First-principles data

Calculations on YCuSnTe3 (Cmcm) with r2SCAN+rVV10 yield a calculated density of 6.44 g cm⁻³.